Simulation summary

- otherwise H-terminated Si(001)-(2×1), reaction Ge2H6(g) → Ge2H5* + H* (dissociative adsorption) at neighbouring atoms of two dimers in one row (bare Si and bare Si), in-plane supercell area 2.36 nm²: r²SCAN+rVV10 Ge-Si bond length of the newly formed bond in the product 2.38 Å, H-Si bond length of the newly formed bond in the product 1.49 Å
- otherwise H-covered 4H-SiC(000-1) with bilayer steps, reaction GeH4(g) → GeH3* + H* (dissociative adsorption) at two neighbouring atoms of a step's edge (bare Si and bare Si), 2.62 nm² cell: r²SCAN+rVV10 Ge-Si bond length of the newly formed bond in the product 2.41 Å, H-Si bond length of the newly formed bond in the product 1.50 Å